Calculated properties

[optB88-vdW] monoclinic tin platinum sulfide (SnPtS₄) (P2/m): hole mass (harmonic mean over directions) = 0.437 m_e
[rev-vdW-DF2] Ge2Bi2S2Te3 (R3m): hole mass (harmonic mean over directions) = 0.413 m_e
[hybrid DFT (HSE06)] rhombohedral CeNF (R3̄m), +1.8% shear strain between [1-100] and [0001] (remark: doubtful): hole mass (harmonic mean over directions) = 1.200 m_e
[DFT (r2SCAN)] tetragonal CuAgTlAlS₄ (I4̄): hole mass (harmonic mean over directions) = 0.388 m_e
[DFT-PBEsol] monoclinic NaLiMgZrSe₄ (P2/m): hole mass (harmonic mean over directions) = 0.415 m_e
[AM05] orthorhombic lead mercury selenide (PbHgSe₂) (Pmc2₁): hole mass (harmonic mean over directions) = 0.592 m_e
[r²SCAN+D3(BJ)-ATM] monoclinic C₁₂H₁₆CdN₂S₈ (C2/m) (remark: doubtful): hole mass (harmonic mean over directions) = 3.043 m_e
[DFT (r2SCAN)] Cu3NbS3Se (R3m): hole mass (harmonic mean over directions) = 0.742 m_e
[HLE16] monoclinic Li₂PbSnS₂Se₂ (P2), P2 order with 44% unlike pairs: hole mass (harmonic mean over directions) = 0.976 m_e
[DFT-PBEsol] rhombohedral MgY₂SiO₆ (R3̄) (remark: doubtful): hole mass (harmonic mean over directions) = 1.957 m_e
[DFT (r2SCAN)] trigonal SnMn₃STe₃ (P3m1): hole mass (harmonic mean over directions) = 0.431 m_e, largest spin moment on one atom = 4.489 μB
[DFT (r2SCAN)] trigonal Sn₂Mg₂SSe₃ (P3m1), on the lattice of Pb2Mg2SSe3: hole mass (harmonic mean over directions) = 0.601 m_e
[BEEF-vdW] tetragonal cesium beryllium arsenide (CsBe₄As₃) (P4/mmm): hole mass (harmonic mean over directions) = 0.269 m_e
[DFT (r2SCAN)] orthorhombic magnesium zinc oxide (MgZn₅O₆) (C222), -1.6% biaxial strain in the (010) plane: hole mass (harmonic mean over directions) = 0.673 m_e, energy relative to the unstrained cell = 1.974 meV/atom, mean in-plane stress, positive in tension = -1.627 GPa
[SCAN] dimorphite (tetraarsenic trisulfide) (Pnma), +1% biaxial strain in the (001) plane, other dimensions held: hole mass (harmonic mean over directions) = 1.786 m_e
[TASK] orthorhombic silver(I) dicyanamide (AgC₂N₃) (Cmcm) (remark: doubtful): hole mass (harmonic mean over directions) = 1.053 m_e
[DFT (r2SCAN)] monoclinic GeSi₁₃ (Cm), at 1.5 GPa: hole mass (harmonic mean over directions) = 0.215 m_e
[DFT-PBEsol] orthorhombic zinc germanium dinitride (Pna2₁), +0.75% uniaxial strain along [100]: hole mass (harmonic mean over directions) = 0.503 m_e, energy relative to the unstrained cell = 0.442 meV/atom, uniaxial stress, positive in tension = 1.967 GPa
[DFT (r2SCAN)] tetragonal Pb₅S₂SeTe₂ (I4mm), at 2 GPa: hole mass (harmonic mean over directions) = 0.175 m_e
[hybrid DFT (HSE06)] monoclinic CuNCO (Cm), +2.4% uniaxial strain along [010] (remark: doubtful): hole mass (harmonic mean over directions) = 3.480 m_e
[DFT-PBEsol] tetragonal AgBGeSe₄ (I4̄): hole mass (harmonic mean over directions) = 1.018 m_e, median energy of the optical transitions = 3.927 eV
[hybrid DFT (HSE06)] tetragonal CsMg₄SbAs₂ (P4/mmm), +2% biaxial strain in the (100) plane, other dimensions held (remark: doubtful: two programs disagree under PBEsol): hole mass (harmonic mean over directions) = 0.407 m_e
[HLE16] Ga5N3O3 (Pmm2) (remark: doubtful): hole mass (harmonic mean over directions) = 3.462 m_e
[DFT-PBEsol] Zn2SnSiW2O12 (P-3): hole mass (harmonic mean over directions) = 2.128 m_e